DFT results

With DFT (r2SCAN), we obtain for tetragonal Zn2Be3Ni7 in P4/mmm an atomic volume of 9.9 Å³/atom.